{"formula": "Hf3P (010)", "sg": "Cmcm", "case": "film 15.4 angstroms in thickness", "xc": "DFT-PBEsol", "work function [eV]": 4.1}
{"formula": "Sc4SnBiN2 (11-20)", "sg": "P-6m2", "case": "film 8.3 angstroms in thickness", "xc": "EV93", "work function [eV]": 3.1}
{"formula": "Cr4ZnC2P", "sg": "P-6m2", "case": "Cd on the Zn site, 1 out of 4", "xc": "hybrid DFT (HSE06)", "remark": "doubtful: it includes the strain energy of another functional's geometry", "substitutional energy [eV]": -7.7}
{"formula": "CuGaSi2O6", "sg": "R3", "xc": "LAK", "CBM effective mass [mₑ]": 0.38}
{"formula": "Ba3Sc2TaO9", "sg": "P-3m1", "xc": "DFT-PBEsol", "DOS within ~0.4 eV of EF [states/eV per atom]": 0.555}
{"formula": "LaCo4Al", "sg": "P-6m2", "xc": "DFT (r2SCAN)", "DOS within ~0.4 eV of EF [states/eV per atom]": 0.901, "electron spin polarization in an energy window around EF [%]": -51.69, "largest on-site spin moment [Bohr magnetons]": 1.832}
{"formula": "SrPd6Si4", "sg": "P-6m2", "case": "neutral Pd vacancy (11-fold site), 33 atoms per supercell", "xc": "DFT (r2SCAN)", "DOS within ~0.4 eV of EF [states/eV per atom]": 0.363}
{"formula": "YBi5Sc2O12", "sg": "P1", "xc": "SevenNet-0 (machine-learned potential)", "V/N [Å³/atom]": 16}